First-principles data

crystal; case; method; remark; quadrupole coupling C_Q of ¹⁷O [MHz]
reduced-density amorphous InGaZnO4 (ρ = 5.53 g cm⁻³); "O atom (bonded to 1 In, 1 Ga and 2 Zn; 2.71 Å from the defect) at an O vacancy holding one H (charge +1; as H on metal; the missing O was bonded to 1 In and 2 Ga; nearest metals Ga at 1.7 Å, In at 2.2 Å, Ga at 2.5 Å, Zn at 3.0 Å and Ga at 3.5 Å)"; HSE06 on r²SCAN geometries; "such values missed their lab check; a learned potential made the glass"; 1.32